First-principles data

rMS-RPBEl predicts that intermetallic WMn<sub>2</sub>In (P4/mmm) has a calculated band gap of 0.00 eV.